Crystal; Case; Method; Remark; Result
tetragonal (P42/nmc) ZrO2 doped with La on 6.25% of the cation sites, with compensating vacancies on 1.56% and uncompensated vacancies on 1.56% of the O sites; zero pressure, one Zr30La2O62 SQS; r2SCAN+rVV10; this method missed its lab check; "mean static permittivity (at fixed strain) 48.3; lowest principal static permittivity (at fixed strain) 21.0; middle principal static permittivity (at fixed strain) 53.7; highest principal static permittivity (at fixed strain) 70.3"
rutile-type TiO2 with 1 Al and 1 Ta substituted on the Ti sublattice per 8-formula-unit cell; lowest-energy arrangement considered, 0% biaxial epitaxial strain, (110) film, space group Cm, ideal rutile axes ordered a ≤ b, single-domain state at 0 K with strain held fixed; GGA-PBEsol; "the same calculation in r2SCAN+rVV10 missed its lab check; for one orientation of the dopants; the cell is polar, so this may be a frozen ferroelectric's response; undoped rutile TiO2 comes out much too soft"; "mean static permittivity 119; static permittivity normal to the film 144; static permittivity along a 124; static permittivity along b 124; static permittivity along c 108"
O-deficient, Ba-doped monoclinic HfO2 (P21/c), 3.12% of cation sites holding Ba and 1.56% of O sites empty for charge neutrality; epitaxial constraint: polar phase (001), biaxial strain +1%, orientation of lowest energy for this phase, 1 SQS, Hf31BaO63; GGA-PBEsol; not checked against measurements; "mean static permittivity (at fixed strain) 19.3; static permittivity normal to the film (at fixed strain, with its long axis along the film's normal and its twofold axis in the film's plane) 16.3; mean optical permittivity 4.96; lowest principal static permittivity (at fixed strain) 15.9; middle principal static permittivity (at fixed strain) 20.8; highest principal static permittivity (at fixed strain) 21.3"
O-deficient, Mn-doped monoclinic Hf0.5Zr0.5O2 (P21/c), 3.12% of cation sites holding Mn and 1.56% of O sites empty for charge neutrality; zero pressure, one Zr16Hf15MnO63 SQS; HSE; -; "mean static permittivity (at fixed strain) 18.0; lowest principal static permittivity (at fixed strain) 15.3; middle principal static permittivity (at fixed strain) 18.6; highest principal static permittivity (at fixed strain) 19.9"
polar orthorhombic (Pca21) HfO2 with Y on 12.5% of the cation sites, Si on 6.25% of the cation sites and compensating vacancies on 3.12% of the O sites; stress-free, one quasi-random Hf26Y4Si2O62 cell; HSE; the polar phase is strongly distorted; "mean static permittivity (at fixed strain) 30.7; static permittivity along the long axis a (at fixed strain) 20.4; static permittivity along b (at fixed strain) 25.0; static permittivity along the polar axis c (at fixed strain) 46.6"
TiO2:Hf (rutile, 1 Hf_Ti in 8 f.u.); coherent (101) epilayer on SnO2 substrate, SG P1, ideal rutile crystal axes, single domain, 0 K, const. strain; r2SCAN+rVV10 with PBEsol's Born charges and ε∞; "this method missed its lab check; for one orientation of the dopants; the cell is polar, so this may be a frozen ferroelectric's response; undoped rutile TiO2 comes out much too soft"; "mean static permittivity 127; static permittivity normal to the film 143; static permittivity along a 97.1; static permittivity along b 103; static permittivity along c 182"
P42/nmc tetragonal Hf0.5Zr0.5O2, Be on 3.12% of cation sites, compensating O vacancies on 1.56% of O sites; epitaxial constraint: polar phase (001), biaxial strain 0%, orientation of lowest energy for this phase, 1 SQS, Zr16Hf15BeO63; r2SCAN+rVV10; "this method missed its lab check; the tetragonal cell is distorted, and is tetragonal only on average"; "mean static permittivity (at fixed strain) 33.2; static permittivity normal to the film (at fixed strain, with its fourfold axis in the film's plane) 38.4; lowest principal static permittivity (at fixed strain) 19.2; middle principal static permittivity (at fixed strain) 37.4; highest principal static permittivity (at fixed strain) 42.9"
HfO2 in the monoclinic P21/c structure with 3.12% O-site vacancies, uncompensated; coherent with the polar phase's (001) plane at 0% biaxial strain, in its own energetically preferred orientation, Hf32O62 simulation cell; r²SCAN; not checked against measurements; "mean static permittivity (at fixed strain) 17.9; static permittivity normal to the film (at fixed strain, with its long axis along the film's normal and its twofold axis in the film's plane) 15.0; mean optical permittivity 5.01; lowest principal static permittivity (at fixed strain) 14.7; middle principal static permittivity (at fixed strain) 19.3; highest principal static permittivity (at fixed strain) 19.8"
anatase TiO2:Mg,F (1 Mg replacing Ti, 2 F replacing O, 16-formula-unit cell); lowest-energy configuration found, relaxed to zero stress, space group C2, parent anatase axes with a ≤ b, single domain at 0 K and constant strain; r2SCAN+rVV10 with PBEsol's Born charges and ε∞; this method missed its lab check; "mean static permittivity 45.6; static permittivity along a 56.4; static permittivity along b 56.4; static permittivity along c 24.1"
ZrO2 in the monoclinic P21/c phase with Ge on 6.25% of cation sites, the dopants occupying adjacent cation planes in turn, planes perpendicular to the polar-phase b axis; σ = 0, Zr30Ge2O64 supercell; DFT-LDA; -; "mean static permittivity (at fixed strain) 19.5; lowest principal static permittivity (at fixed strain) 16.3; middle principal static permittivity (at fixed strain) 19.9; highest principal static permittivity (at fixed strain) 22.1"
O-deficient, Y-doped monoclinic Hf0.5Zr0.5O2 (P21/c), 6.25% of cation sites holding Y and 1.56% of O sites empty for charge neutrality; epitaxial constraint: polar phase (111), biaxial strain +2%, orientation of lowest energy for this phase, 1 SQS, Hf15Zr15Y2O63; DFT-LDA; not checked against measurements; "mean static permittivity (at fixed strain) 19.1; static permittivity normal to the film (at fixed strain, with its long axis at about 55° to the film's normal, its twofold axis at about 55° to the film's normal and the normal within its obtuse angle) 19.5; mean optical permittivity 5.20; lowest principal static permittivity (at fixed strain) 16.5; middle principal static permittivity (at fixed strain) 20.2; highest principal static permittivity (at fixed strain) 20.7"
RP-phase Sr2TiO4 co-doped with 1 La at the Sr site and 1 Sc at the Ti site per 4 f.u.; lowest arrangement found, stress-free, space group P1, the ideal Ruddlesden-Popper cell's axes a ≤ b, single domain at 0 K and fixed strain; GGA-PBEsol; "the same calculation in r2SCAN+rVV10 missed its lab check; the cell is polar, so this may be a frozen ferroelectric's response"; "mean static permittivity 66.2; static permittivity along a 80.8; static permittivity along b 96.0; static permittivity along c 21.8"
polar orthorhombic (Pca21) Hf0.5Zr0.5O2 with Mg on 3.12% of the cation sites and compensating vacancies on 1.56% of the O sites; (111) film at -2% biaxial strain, one quasi-random Zr16Hf15MgO63 cell; GGA-PBEsol; not checked against measurements; "mean static permittivity (at fixed strain) 23.2; static permittivity normal to the film (at fixed strain) 24.8; mean optical permittivity 5.26; static permittivity along the long axis a (at fixed strain) 20.0; static permittivity along b (at fixed strain) 24.5; static permittivity along the polar axis c (at fixed strain) 25.1"
La- and W-codoped o-Hf0.5Zr0.5O2 (Pca2₁), La at 12.5% and W at 6.25% of the cation sublattice; zero pressure, one Hf13Zr13La4W2O64 SQS; GGA-PBEsol; -; "mean static permittivity (at fixed strain) 29.5; static permittivity along the long axis a (at fixed strain) 23.4; static permittivity along b (at fixed strain) 34.2; static permittivity along the polar axis c (at fixed strain) 30.9"
HfO2 (polar orthorhombic Pca2₁) doped with Ba on 3.12% of the cation sublattice and charge-balanced by vacancies on 1.56% of O sites; zero pressure, one Hf31BaO63 SQS; GGA-PBEsol; -; "mean static permittivity (at fixed strain) 22.6; static permittivity along the long axis a (at fixed strain) 20.5; static permittivity along b (at fixed strain) 24.2; static permittivity along the polar axis c (at fixed strain) 23.2"
monoclinic (P21/c) Hf0.5Zr0.5O2 with Al on 6.25% of the cation sites and W on 3.12% of the cation sites; stress-free, one quasi-random Zr15Hf14Al2WO64 cell; DFT-LDA; -; "mean static permittivity (at fixed strain) 18.9; lowest principal static permittivity (at fixed strain) 15.6; middle principal static permittivity (at fixed strain) 19.7; highest principal static permittivity (at fixed strain) 21.5"
tetragonal (P42/nmc) ZrO2 with N on 3.12% of the anion sites and H on 3.12% of the anion sites; stress-free, Zr32O60N2H2 cell; DFT-LDA; the same calculation in r2SCAN+rVV10 missed its lab check; "mean static permittivity (at fixed strain) 38.7; lowest principal static permittivity (at fixed strain) 21.9; middle principal static permittivity (at fixed strain) 46.5; highest principal static permittivity (at fixed strain) 47.6"
tetragonal P42/nmc ZrO2 with Sc and V substituting 3.12% and 3.12% of the cations, respectively; zero pressure, one Zr30ScVO64 SQS; GGA-PBEsol; the same calculation in r2SCAN+rVV10 missed its lab check; "mean static permittivity (at fixed strain) 45.2; lowest principal static permittivity (at fixed strain) 21.8; middle principal static permittivity (at fixed strain) 56.4; highest principal static permittivity (at fixed strain) 57.5"
Pca2_1 Hf0.5Zr0.5O2:(Gd,Sc) with 3.12% Gd and 3.12% Sc on the cation sublattice and 1.56% charge-compensating V_O on the O sublattice; zero pressure, one Hf15Zr15GdScO63 SQS; HSE; -; "mean static permittivity (at fixed strain) 23.2; static permittivity along the long axis a (at fixed strain) 20.0; static permittivity along b (at fixed strain) 24.3; static permittivity along the polar axis c (at fixed strain) 25.4"
(Al,Ti):HfO2, tetragonal P42/nmc, 6.25% Al plus 3.12% Ti cation-site substitution with compensating vacancies on 1.56% of O sites; zero pressure, one Hf29Al2TiO63 SQS; r²SCAN; "the same calculation in r2SCAN+rVV10 missed its lab check; the tetragonal cell is distorted, and is tetragonal only on average"; "mean static permittivity (at fixed strain) 28.7; lowest principal static permittivity (at fixed strain) 19.5; middle principal static permittivity (at fixed strain) 31.9; highest principal static permittivity (at fixed strain) 34.8"
monoclinic (P21/c) Hf0.5Zr0.5O2 with Gd on 3.12% of the cation sites and F on 1.56% of the anion sites; stress-free, one quasi-random Zr16Hf15GdO63F cell; HSE; -; "mean static permittivity (at fixed strain) 18.1; lowest principal static permittivity (at fixed strain) 15.2; middle principal static permittivity (at fixed strain) 18.7; highest principal static permittivity (at fixed strain) 20.3"
Hf0.5Zr0.5O2 (polar orthorhombic Pca2₁) doped with Ba on 6.25% of the cation sublattice and charge-balanced by vacancies on 3.12% of O sites; zero pressure, one Hf15Zr15Ba2O62 SQS; r²SCAN; -; "mean static permittivity (at fixed strain) 24.4; static permittivity along the long axis a (at fixed strain) 22.1; static permittivity along b (at fixed strain) 24.5; static permittivity along the polar axis c (at fixed strain) 26.8"
polar orthorhombic (Pca21) ZrO2 with Y on 12.5% of the cation sites and Mo on 6.25% of the cation sites; stress-free, one quasi-random Zr26Y4Mo2O64 cell; GGA-PBEsol; -; "mean static permittivity (at fixed strain) 28.0; static permittivity along the long axis a (at fixed strain) 22.7; static permittivity along b (at fixed strain) 31.1; static permittivity along the polar axis c (at fixed strain) 30.3"
monoclinic (P21/c) HfO2 with Al on 12.5% of the cation sites and compensating vacancies on 3.12% of the O sites, with the dopants filling adjacent cation planes in turn, normal to the polar phase's c axis; stress-free, Hf28Al4O62 cell; GGA-PBEsol; -; "mean static permittivity (at fixed strain) 17.8; lowest principal static permittivity (at fixed strain) 15.1; middle principal static permittivity (at fixed strain) 17.7; highest principal static permittivity (at fixed strain) 20.4"
(Y,Gd):HfO2, tetragonal P42/nmc, 3.12% Y plus 3.12% Gd cation-site substitution with compensating vacancies on 1.56% of O sites; zero pressure, one Hf30YGdO63 SQS; r²SCAN; "the same calculation in r2SCAN+rVV10 missed its lab check; the tetragonal cell is distorted, and is tetragonal only on average; functionals disagree widely"; "mean static permittivity (at fixed strain) 42.4; lowest principal static permittivity (at fixed strain) 20.8; middle principal static permittivity (at fixed strain) 40.9; highest principal static permittivity (at fixed strain) 65.4"
polar orthorhombic (Pca21) HfO2 with Sc on 6.25% of the cation sites and W on 3.12% of the cation sites; stress-free, one quasi-random Hf29Sc2WO64 cell; GGA-PBEsol; -; "mean static permittivity (at fixed strain) 23.1; static permittivity along the long axis a (at fixed strain) 20.4; static permittivity along b (at fixed strain) 25.6; static permittivity along the polar axis c (at fixed strain) 23.4"
rutile-type TiO2; coherent (001) film at -2% biaxial strain, one P42/mnm domain, ideal rutile axes chosen so that a ≤ b, 0 K, strain held constant; GGA-PBEsol; "the same calculation in r2SCAN+rVV10 missed its lab check; undoped rutile TiO2 comes out much too soft"; "mean static permittivity 300; static permittivity normal to the film 457; static permittivity along a 221; static permittivity along b 221; static permittivity along c 457"
perovskite SrTiO3 supercell of 8 formula units with 2 Ti replaced by Ta and 1 Sr removed; lowest-energy config. found, stress = 0, SG P2, pseudocubic a ≤ b ≤ c, single domain, 0 K, const. strain; GGA-PBEsol; "the same calculation in r2SCAN+rVV10 missed its lab check; a very soft mode makes the permittivity uncertain along one axis; the cell is polar, so this may be a frozen ferroelectric's response; omits the quantum motion that keeps real SrTiO3 non-polar"; "mean static permittivity 261; static permittivity along a 347; static permittivity along b 377; static permittivity along c 59.5"
P42/nmc tetragonal ZrO2, Sr on 6.25% of cation sites, compensating O vacancies on 3.12% of O sites; epitaxial constraint: polar phase (001), biaxial strain 0%, orientation of lowest energy for this phase, 1 SQS, Zr30Sr2O62; r²SCAN; "the same calculation in r2SCAN+rVV10 missed its lab check; the tetragonal cell is distorted, and is tetragonal only on average"; "mean static permittivity (at fixed strain) 37.3; static permittivity normal to the film (at fixed strain, with its fourfold axis in the film's plane) 40.9; lowest principal static permittivity (at fixed strain) 23.5; middle principal static permittivity (at fixed strain) 35.7; highest principal static permittivity (at fixed strain) 52.9"
TiO2:Y (rutile, 2 Y_Ti + 1 V_O in 8 f.u.); most stable configuration found, (110)-oriented film, +2% in-plane biaxial strain, Imm2 symmetry, axes of the ideal rutile cell (a ≤ b), monodomain at 0 K and fixed strain; r2SCAN+rVV10 with PBEsol's Born charges and ε∞; "this method missed its lab check; for one orientation of the dopants; undoped rutile TiO2 comes out much too soft"; "mean static permittivity 55.5; static permittivity normal to the film 13.9; static permittivity along a 53.1; static permittivity along b 53.1; static permittivity along c 60.3"
Al/Mo co-substituted ZrO2 (monoclinic, P21/c) with cation fractions of 12.5% and 6.25%, respectively; zero pressure, one Zr26Al4Mo2O64 SQS; GGA-PBEsol; -; "mean static permittivity (at fixed strain) 23.7; lowest principal static permittivity (at fixed strain) 17.0; middle principal static permittivity (at fixed strain) 22.0; highest principal static permittivity (at fixed strain) 32.2"
ferroelectric ZrO2 (space group Pca2_1) doped with lanthanum at 12.5% of the cation sites in clusters of neighboring atoms and compensated by vacancies at 3.12% of the oxygen sites; σ = 0, Zr28La4O62 supercell; HSE; "the polar phase is strongly distorted; the cell is held, and may deform if free"; "mean static permittivity (at fixed strain) 40.0; static permittivity along the long axis a (at fixed strain) 29.2; static permittivity along b (at fixed strain) 32.7; static permittivity along the polar axis c (at fixed strain) 58.0"